{"formula": "the reaction CCCHCO* → CHCC* + CO* on Rh(100)", "xc": "RPBE//rev-vdW-DF2", "remark": "not checked against measurements", "ΔEr (each adsorbed species calculated separately) [eV]": -0.41}
{"formula": "borophosphosilicate glass with three B and two P to 14 Si (modelled as Si28B6P4O75)", "case": "reaction P-O + CH3OH → P-OCH3 + H-O of one molecule with one P-O bond, mean over 3 typical bonds", "xc": "PBE0-D3(BJ) on r2SCAN+rVV10 geometries", "remark": "the same calculation in r2SCAN+rVV10 missed its lab check on reaction energies; the glass is a bond-switching model", "energy of the product minus that of the free molecule plus the empty glass [eV]": 0.13}
{"formula": "CH3CH2CH3(ads) → CH3CH2CH2(ads) + H(ads) on the Ir(100) surface", "xc": "rev-vdW-DF2", "remark": "not checked against measurements", "ΔEr (each adsorbed species calculated separately) [eV]": -0.37}
{"formula": "the reaction AlH(CH3)2* → AlH(CH3)* + CH3* on Al/Ni-terminated NiAl(110) precovered with 7.5 Cl per nm²", "case": "0.94 nm² cell", "xc": "RPBE//rev-vdW-DF2", "remark": "this method puts whole depositions too far uphill; the layer rearranges into a higher form than its reference, and a lower one may exist", "ΔEr (each adsorbed species calculated separately) [eV]": -0.44}
{"formula": "reaction (MeCp)* → cyclo[C(CH2)CHCHCHCH]* + H* on Si-terminated HfSi(210) (axes b < c < a)", "xc": "rev-vdW-DF2", "remark": "not checked against measurements", "ΔEr (each adsorbed species calculated separately) [eV]": 0.27}
{"formula": "SiI2CH3(ads) → CH3(ads) + SiI2(ads) on Mo/Si-terminated t-MoSi2(110)", "xc": "optB88-vdW//rev-vdW-DF2", "remark": "not checked against measurements", "ΔEr (each adsorbed species calculated separately) [eV]": 0.78}
{"formula": "otherwise Cl-terminated Ge(001)-(2×1)", "case": "reaction SnCl2(g) → SnCl2* (addition to dangling bonds; the Sn atom bridges the two sites) at the two atoms of one dimer (bare Ge and bare Ge), in-plane supercell area 2.56 nm²", "xc": "HSE06-D3(BJ)//r2SCAN+rVV10 with a ωB97M-V cluster correction", "remark": "not checked against measurements", "reaction energy with the separated reactants as the zero of energy, to the product [eV]": -0.76}
{"formula": "β-Si3N4(0001) with surface densities of 6.0 NH2/nm² and 6.0 NH/nm²", "case": "etch step (*N)2SiF2 + HF(g) → (*N)SiF3 + *NH (HF breaking the Si-N back bond; once the site has reacted with 1 HF; the site also has a dative bond to *NH2), 1.50 nm² slab cell", "xc": "HSE06-D3(BJ)//r2SCAN+rVV10", "remark": "not checked against measurements; other bonds change too", "reaction energy from the separated reactants to the product, at the best site found [eV]": -1.41}